A (211)-oriented surface of VMo₂O₆ (P4₂/mnm) was studied in r2SCAN, where its γ_surf equals 1.24 J m⁻².
Within HSE06+D3, AgCuZnSiTe4 (I-4) is found to have a total magnetic moment per atom of 0.00 Bohr magnetons per atom.
Within r2SCAN, Y₂Ir₂In (Immm) is found to have a total magnetic moment per atom of 0.00 Bohr magnetons per atom.
Within r2SCAN, Ag2CdGeTe4 (I-4) is found to have a theoretical lowest direct bandgap of 0.35 eV.
Ba₂LuBiO₆ (R-3) was studied in a fit to the RPA's screening (on r²SCAN's bands), where its inverse screening length equals 1.38 Å⁻¹.
Sr₄SbAsO (P4/nmm) was studied in HSE06, where its theoretical lowest direct bandgap equals 1.69 eV.
Within r²SCAN+rVV10, Ba₅Hf₄S₁₃ (I4/mmm) is found to have a bulk modulus B of 75 GPa.
Within r²SCAN+rVV10, BiSb3Te3 (R-3m) (remark: without scattering by electrons; metallic, and in good metals electrons carry most of the heat; the lattice part leaves out scattering by electrons, so may be too high) is found to have a r2SCAN-BTE orientationally averaged lattice thermal conductivity at 300 K in the isotopically pure limit of 1.51 W/(m K).
Within isotropic Eliashberg theory in r²SCAN, Ca₂RhAl₃ (P6₃/mmc) is found to have a r2SCAN superconducting transition temperature from isotropic Eliashberg theory including any spin-orbit correction of 0.2 K.
Within r²SCAN+rVV10, 3R beta-CuSCN is found to have a modulus of rigidity of 16 GPa and a Young's modulus of elasticity of 43 GPa.
Within harmonic phonons in HSE06 (as a correction to r²SCAN's), La₂Zr₂O₇ (Fd-3m) is found to have a HSE06 rms displacement of O along one axis at 298 K of 0.082 Å and a centroid of the O partial phonon DOS (HSE06) of 393 1/cm.
Within r2SCAN, ZrNF (P2₁/c) is found to have a high-frequency relative permittivity of 5.58, a minimum optical phonon frequency at q = 0 of 100 1/cm, a max. Gamma-point phonon frequency (incl. LO/TO splitting) of 829 1/cm and an average frequency ω_avg of the polar lattice vibrations of 215 1/cm.